{"formula": "NiBaN", "sg": "Pnma", "xc": "r2SCAN+rVV10", "ΔHf [eV/atom]": -0.60}
{"formula": "AlBeRh", "sg": "P4/nmm", "xc": "r2SCAN", "ΔHf [eV/atom]": -0.65}
{"formula": "Ni3FeB2", "sg": "Fmm2", "xc": "r2SCAN", "ΔHf [eV/atom]": -0.23}
{"formula": "BaCo2(PO4)2", "sg": "P-3", "xc": "r2SCAN+U", "ΔHf [eV/atom]": -2.44}
{"formula": "FeGd2Te4", "sg": "Fd-3m", "xc": "r2SCAN", "ΔHf [eV/atom]": -1.12}
{"formula": "CrCsTe2", "sg": "P6_3/mmc", "xc": "r2SCAN", "ΔHf [eV/atom]": -0.79}
{"formula": "cubic rhenium(VI) oxide", "xc": "PBE", "ΔHf [eV/atom]": -1.67, "experiment": "formation enthalpy = -605 kJ/mol (298 K)"}
{"formula": "Ni(OH)3·H2O", "sg": "Pc", "xc": "r2SCAN+U+rVV10", "ΔHf [eV/atom]": -1.01}
{"formula": "Be2Rh2Gd", "sg": "P-3m1", "xc": "PBE", "ΔHf [eV/atom]": -0.30}
{"formula": "ThCs2I3Cl3", "sg": "P31m", "xc": "r2SCAN", "ΔHf [eV/atom]": -2.04}
{"formula": "LaTe3", "sg": "Cmcm", "xc": "r2SCAN+rVV10", "ΔHf [eV/atom]": -1.25}
{"formula": "CuLi5O3", "sg": "C2/m", "xc": "r2SCAN", "ΔHf [eV/atom]": -1.73}